Calculations on the reaction O-SiMe2(NMe2)* → O-SiHMe2* + MeN=CH2 (β-hydride elimination; following O-H* + SiMe2(NMe2)2 → O-SiMe2(NMe2)* + HNMe2; the grafted Si is bonded to one O of the surface) on α-cristobalite SiO2(101) with 4.9 single silanols per nm² (1.63 nm² cell) with transition-state theory on RPBE//r²SCAN+rVV10 (remark: not checked against measurements) yield a common logarithm of the reaction rate constant over the barrier (s⁻¹) at T = 100 °C of -30.8, a common logarithm of the reaction rate constant over the barrier (s⁻¹) at T = 200 °C of -21.3, a common logarithm of the reaction rate constant over the barrier (s⁻¹) at T = 300 °C of -15.2 and a common logarithm of the reaction rate constant over the barrier (s⁻¹) at T = 400 °C of -10.9.
With ωB97M-V//PBE0-D3(BJ), we obtain for the gas-phase reaction SnF2Cl2 → SnF2Cl + Cl a DH_298 (bond dissociation enthalpy) of 350.0 kJ/mol, a Gibbs free energy change of the reaction at 298 K and 1 bar of 308 kJ/mol, a Gibbs free energy change of the reaction at 500 K and 1 bar of 278 kJ/mol and a Gibbs free energy change of the reaction at 700 K and 1 bar of 249 kJ/mol.
With ωB97M-V without VV10//ωB97X-D3(BJ), we obtain for gaseous Ge(O)Me2 (name: dimethyloxogermanium) (remark: not checked against measurements) a mean static electronic polarizability volume α′ of 8.79 Å^3.
Calculations on F on O's site in amorphous In-Ga-Zn oxide (In:Ga:Zn = 4:2:3) (at an O site originally bonded to Ga at 1.89 Å, Ga at 1.92 Å, In at 2.29 Å, In at 2.30 Å) with r²SCAN (remark: a learned potential made the glass; not checked against measurements; one site in one model; in a larger cell the conduction band may take its electrons) yield a (+1/-1) level's depth below the conduction band minimum of -1.22 eV.
With GGA-PBEsol, we obtain for adsorbed atomic O on the (111) surface of Ni (Fm-3m) (unreconstructed, with the A step (close-packed, with a square microfacet), on the vicinal (557) surface with terraces 12.0 Å wide, one O per 7.3 Å of step, with O in the terrace's middle, in an fcc hollow, bonded to 3 Ni of the terrace) (remark: converged only to about 0.04 eV) a change in work function (Φ − Φ_clean) of 0.12 eV.
With LDA on r²SCAN+rVV10 geometries, we obtain for a freestanding HfO2 membrane with (001) faces and 6 cation layers, derived from the monoclinic P21/c polymorph (2×1 cell, bare, doped with 2 Y for Hf and 1 O vacancy per 53 Å² cell, dopants in the second cation layer) (remark: not checked against measurements; includes a move of the O vacancy to the surface) a solution energy relative to bixbyite Y2O3 and monoclinic HfO2 of 0.215 eV per Y and a ΔE_vac(doped) − ΔE_vac(undoped) with ΔE_vac taken as dopant-side face minus far face of -1.04 eV.
Calculations on the gas-phase reaction SnCl3(NH2) → SnCl3 + NH2 with a collision-limit estimate on CCSD(T)//PBE0-D3(BJ) (remark: not checked against measurements) yield a log10 of the upper-bound first-order rate constant (s⁻¹) in the high-pressure limit at 200 °C of -15.5, a log10 of the upper-bound first-order rate constant (s⁻¹) in the high-pressure limit at 300 °C of -9.7 and a log10 of the upper-bound first-order rate constant (s⁻¹) in the high-pressure limit at 400 °C of -5.6.
With r²SCAN+rVV10, we obtain for ferroelectric t-BaTiO3(001) (P4mm) between (001)-oriented platinum plates with no voltage across them (9 cation planes thick, ending in TiO2, fcc Pt strained to fit the film, abrupt single-domain model, polarity named as it started) (remark: the same calculation in HSE06 missed its lab check; the film is so thin that its interfaces distort its middle; the film lost most of its polarization as it relaxed; carriers spilled into the film in r2SCAN+rVV10, so barriers and fields reflect a pinned band edge, not the interface) a Schottky barrier for electrons ΦBn (P away from the contact) of 0.00 eV, an electron Schottky barrier height with polarization pointing toward the interface of -0.06 eV, a Φp (P pointing away from the interface) of 2.18 eV and a Schottky barrier for holes ΦBp (P toward the contact) of 2.23 eV.
Calculations on a Zn atom (bonded to 5 O at 1.92 to 2.13 Å) in melt-quenched amorphous InGaZnO4 (quench rate 270 K/ps) (defect-free, quenched sample 3) with r²SCAN with semicore states (remark: such values missed their lab check; a learned potential made the glass) yield a C_Q(⁶⁷Zn) of -24.8 MHz.
With r²SCAN with semicore states, we obtain for an O atom (bonded to 3 Ga at 1.85 to 1.88 Å) in amorphous-phase Ga2O3 (defect-free, quenched sample 3) (remark: such values missed their lab check; a learned potential made the glass) a NQCC C_Q for ¹⁷O of 5.85 MHz.
With ωB97M(2)//PBE0-D3(BJ), we obtain for the gas-phase reaction Rh(hfac)(cod) → Rh(cod) + hfac (cod: 1,5-cyclooctadiene, hfac: hexafluoroacetylacetonato) (remark: not checked against measurements) a DH_298 (bond dissociation enthalpy) of 484.5 kJ/mol.
With ωB97M-V/SMD//B3LYP-D4, we obtain for the silicon nitride wet-etch step in which water, aided by H3PO4, cleaves the Si-N bond of the model cluster Si(NHSiH3)2(NH2)-NHSiH3 in aqueous solution (3 further explicit waters, etchant at 1 mol/L, associative path) (remark: this method missed its lab check; the change with temperature is unreliable; probably overstates the barrier, as another protonated group would leave first; another path, with a much lower barrier, may be taken instead; ωB97M-V's Si-N barriers are far below those from measured etch rates) an effective activation Gibbs energy at 80 °C (maximum rise above the lowest preceding minimum, reactants and off-path minima included) of 52.3 kJ/mol, a log₁₀(k_TST/s⁻¹) per bond (80 °C, [etchant] = 1 M) of 5.1, an effective activation Gibbs energy at 160 °C (maximum rise above the lowest preceding minimum, reactants and off-path minima included) of 61.9 kJ/mol and a log₁₀(k_TST/s⁻¹) per bond (160 °C, [etchant] = 1 M) of 5.5.
Calculations on the adsorbate cyclo[CH2CH2CH2CHCH] on a NiSi(111) slab with Ni and Si both in the terminating layer with rev-vdW-DF2 yield an adsorption zero-point energy difference, adsorbed minus free state of 0.05 eV, a total net Bader charge summed over the adsorbate atoms of -1.15 e, a ΔΦ (after minus before adsorption) at one adsorbate per 1.16 nm² of -0.47 eV and a maximum harmonic vibrational wavenumber of the adsorbate of 2990 cm⁻¹.
With RPBE//rev-vdW-DF2, we obtain for adsorbed I atom on HfN(100) with mixed Hf–N termination (remark: the same calculation in rev-vdW-DF2 missed its lab check on binding energies; the program warned about an electronic state) a harmonic-oscillator adsorption free energy at 10 Pa, 200 °C of -2.38 eV, a harmonic-oscillator adsorption free energy at 10 Pa, 300 °C of -2.17 eV and a harmonic-oscillator adsorption free energy at 10 Pa, 400 °C of -1.97 eV.
With r²SCAN+rVV10, we obtain for the etch step *ReCl + *Cl → ReCl2(g) (the Re is an adatom, and takes Cl from the terrace) on Re(0001) with its terrace covered by 3.8 Cl per nm² (1.05 nm² cell) a ZPE(TS) − ZPE(IS) of -0.02 eV.
Calculations on SiMe3Cl adsorbed on a free sheet of graphene (coverage 0.77 per nm², intact) with rev-vdW-DF2//r²SCAN+rVV10 (remark: not checked against measurements) yield a binding energy to the surface (negative if bound) of -0.36 eV.
Calculations on an H that isn't a hydroxyl's at an O vacancy holding one H (charge 0; with one electron trapped on metals) in amorphous In-Ga oxide (In:Ga = 1:1) with LAK on r²SCAN geometries (remark: not checked against measurements; a learned potential made the glass; such forms are almost never the stable ones; some sites may ionize in a larger cell) yield an average isotropic ¹H hyperfine coupling constant over 5 sites of 17 MHz, a min a_iso(¹H) over 5 sites of 6 MHz, a max. a_iso(¹H) over 5 sites of 39 MHz and a 1σ(A_iso) for ¹H over 5 sites of 12 MHz.
Calculations on the splitting of surface-bound AlH2(acac) into AlH2 and acac adsorbates on the CoAl(110) surface terminated by aluminum and cobalt (acac: acetylacetonate) with RPBE//rev-vdW-DF2 (remark: this method puts whole depositions too far uphill) yield a reaction energy with each species adsorbed separately of 2.04 eV.
With RPBE//rev-vdW-DF2, we obtain for the reaction Ni(iPr-dad)* → Ni* + iPr-dad* on Al/Ni-terminated NiAl(110) (iPr-dad: 1,4-diisopropyl-1,4-diazabutadiene) (remark: only an estimate, as no saddle converged) a barrier height from the adsorbed reactant to the transition state of 1.33 eV.
Calculations on tetrakis(dimethylamido)hafnium adsorbed on a full inhibitor layer of 1,3-dimethylimidazol-2-ylidene (bound by IMe + H* → C5H9N2*; 0.8 per nm²) on a-HfO2 (6.7 OH/nm²) (1.19 nm² cell) with transition-state theory on rev-vdW-DF2//r²SCAN+rVV10 (remark: not checked against measurements; crowded by its periodic images; one patch of a glass that a learned potential made; with estimated vibrations) yield an Arrhenius activation energy of molecular desorption at 250 °C of 1.47 eV, a log10[k_des,mol (s⁻¹)] at 150 °C of 7.1, a log10[k_des,mol (s⁻¹)] at 250 °C of 10.5 and a log10[k_des,mol (s⁻¹)] at 350 °C of 12.8.
With r²SCAN+rVV10, we obtain for the etch step HBr(g) → Br (on 1 Si) + H (on 1 N) (HBr splitting its H-Br bond, starting over Si and N) on bare β-Si3N4(10-10) (1.32 nm² cell) (remark: the product has a lower form) a μ⊥(products adsorbed) − μ⊥(initial surface) per cell, positive toward the vacuum of 0.06 e Å.
Calculations on the dissociation of adsorbed CH3NCH2 into adsorbed CH3NCH and H on Si/Ti-terminated C54 TiSi2(131) (a < b < c setting) with optB88-vdW//rev-vdW-DF2 (remark: not checked against measurements) yield a reaction energy with each species adsorbed separately of 0.14 eV.
With PBEsol on rescaled r²SCAN geometries, we obtain for Cl_i in cubic Al2Pt (Fm-3m) (most stable site, Cl taken from HCl with release of H2) (remark: not checked against measurements; a lower, broken-up form of the interstitial isn't counted) an E_sol (no ZPE) of 3.01 eV and a dissolution energy with r2SCAN zero-point correction of 2.99 eV.
Calculations on C2H6(ads) on Mo(111) with rev-vdW-DF2 (remark: this method missed its lab check on binding energies) yield a harmonic-oscillator adsorption free energy at 10 Pa, 200 °C of 0.70 eV, a harmonic-oscillator adsorption free energy at 10 Pa, 300 °C of 0.90 eV and a harmonic-oscillator adsorption free energy at 10 Pa, 400 °C of 1.09 eV.
With r²SCAN+rVV10//rev-vdW-DF2, we obtain for the reaction SiH2F2* → SiHF2* + H* on Rh(111) (remark: the same calculation in rev-vdW-DF2 missed its lab check; it probably has a faster way to split; no saddle was found on the path; the slab's lower magnetic state isn't used; a reactant or product has no intact minimum) an apparent barrier along the proposed path, referenced to the gas-phase reactant of -0.25 eV.
With RPBE//r²SCAN+rVV10, we obtain for the ligand transfer F* + Si(CH3)4 → CH3* + SiF(CH3)3, which hands CH3 to a top Zr atom (originally bonded to 5 F and 3 O) on fluorinated monoclinic ZrO2(-111), with 18.0 F per nm² (1.33 nm² cell) (remark: r2SCAN+rVV10 missed its lab check on barriers; a higher saddle may lie on the way; a lower path may exist; other bonds change too; the starting site has a lower form; the surface is metastable, as it has a lower form) a ΔE‡ relative to the adsorbed state of 2.59 eV, an energy of the TS referenced to the separated reactants of 2.87 eV and an Ea,rev (from the adsorbed products) of 0.91 eV.
Calculations on the AlN(10-10) surface carrying 6.5 adsorbed fluorine atoms per nm², with no adsorbates beforehand (0.93 nm² cell) with r²SCAN+rVV10 (remark: a rebuilt layer, which a real surface needn't reach; from a provisional projection) yield an average Al-N back-bond ICOHP before surface modification (bonds that stay intact, surface Al that receives 1 added F) of -6.04 eV and a mean ICOHP of remaining aluminum–nitrogen back bonds after the modification at surface Al attached to 1 added F of -5.96 eV.
Calculations on the etch step (*Ge)2(*SiH)SiF + HF(g) → (*Ge)(*SiH)SiF2 + *GeH (HF breaking the Si-Ge back bond; Ge in place of two of the site's Si neighbours) on silicon (100)-(2×1) with a single hydrogen on each dimer atom (1.18 nm² cell) with r²SCAN+rVV10 yield a bond length of the newly formed Si–F bond in the product state of 1.60 angstrom and a bond length of the newly formed Ge–H bond in the product state of 1.54 angstrom.
Calculations on a surface Ru atom (bonded to H, O and 9 Ru, and to B of the adsorbate; 1.0 Å below the adsorbate-free surface's top heavy atom; one of 2 alike) beside reacted B2H6 (split into B2H5 (on Ru) and H (on Ru)) on O-precovered Ru(0001) (0.25 ML, hcp sites, 2×2) (coverage 0.99 per nm²) with PBEsol ΔSCF on r²SCAN+rVV10 geometries (remark: its lab check passed, but had no case like this; other products may be lower) yield a Ru 3d5/2 core-electron binding energy (CEBE) from EF on a scale anchored to one measured line of 280.24 eV and a XPS chemical shift of Ru 3d5/2 from the substrate component of 0.24 eV.
With r²SCAN+rVV10, we obtain for a 5-atom Ru cluster on monolayer WSe2 (lowest form found, unreacted with the surface) (remark: this method missed its lab check; rests on an intact structure that is metastable against reacting with the surface) a reaction energy for dissociation into adsorbed fragments of 3 and 2 atoms of 4.02 eV.
Calculations on the InCl2(H2O)-SbH2 + H2O2 reaction in water (In–Sb bond oxidation, cluster model of InSb) (3 further explicit waters, etchant at 1 mol/L, multistep oxidation) with ωB97M-V/SMD//B3LYP-D4 (remark: this method missed its lab check; the vibrations don't confirm a saddle; includes the metal's uptake of water; the metal may hold too few waters) yield an electronic energy change from the separated reactants to transition state 3 (In-Sb bond dissociation) of -308.5 kJ/mol.
With B3LYP-D4/C-PCM, we obtain for the aqueous cleavage of the Si-N bond of Si(NH2)3-NH2 (a cluster model of silicon nitride) by H3PO4 with H3O⁺ (3 further explicit waters, etchant at 1 mol/L, its parts already together, associative path) (remark: this method missed its lab check; probably overstates the barrier, as another protonated group would leave first; ωB97M-V's Si-N barriers are far below those from measured etch rates) a Gibbs free energy increase at 25 °C between the two points that define the ωB97M-V barrier of 83.2 kJ/mol.